Formula  Space group  Case  Theory  Theoretical energy gap [eV]  lab value
Mg3Zn3S5Se  Cm  -  DFT-HSE06  3.62  -
rhombohedral Ru(112̄0)  R3̄m  4.0 Å thick  SG4  0.00  bulk Ru (phase not stated): band gap = 0 eV (a metal, no gap)
monoclinic Al₃In₅P₈  C2/m  -  DFT-HSE06  0.00  -
trigonal BaLa₂Se₃(101̄0)  P3̄m1  3.8 Å thick  r2SCAN+rVV10  0.00  -
tetragonal Au₂Ho(001)  I4/mmm  9.0 Å thick  DFT-HSE06  0.00  -
Co2Pt2NiAl  P4mm  (110) surface, 7.6 Å film  DFT-r2SCAN  0.00  -
MgLa2Al  P4/mmm  (110) surface, 8.0 Å film  DFT-HSE06  0.00  -
AgAl6  R-3m  (11-20) surface, 7.2 Å film  DFT-HSE06  0.00  -